{"formula": "Pt2SnSi", "sg": "Pmn21", "case": "+2% biaxial strain parallel to (001)", "xc": "r²SCAN", "longest distance from Pt to its first shell of neighbours [Å]": 2.978, "strain normal to the (001) plane [%]": -2.138}
{"formula": "TaNb3Co8", "sg": "R3m", "xc": "SevenNet-l3i5 (machine-learned potential)", "bulk modulus [GPa]": 226}
{"formula": "TaNbMo2Al12", "sg": "Pmmm", "case": "+1.5% biaxial strain in the (001) plane", "xc": "r²SCAN", "volume [Å³ per atom]": 16}
{"formula": "RhCuAl", "sg": "Fmmm", "xc": "GGA-PBEsol", "density of states within about 0.2 eV of the Fermi level [states/eV per atom]": 0.608}
{"formula": "LaYTa2O8", "sg": "C2", "xc": "GGA-PBEsol", "mean electron mass [electron masses]": 1.32}
{"formula": "ScBN2", "sg": "Cm", "case": "+1.6% biaxial strain parallel to (100)", "xc": "GGA-PBE", "theoretical smallest direct gap [eV]": 0.601}
{"formula": "K2SeBr6", "sg": "Fm-3m", "case": "+2% axial strain in the [110] direction", "xc": "r2SCAN+D3(BJ)", "remark": "doubtful", "hole mass (harmonic mean over directions) [m_e]": 0.885}
{"formula": "cubic CaF2", "case": "(001) biaxial strain, ε∥ = +2%, ε⊥ = 0", "xc": "GGA-PBE", "mean in-plane stress, positive in tension [GPa]": 3.562}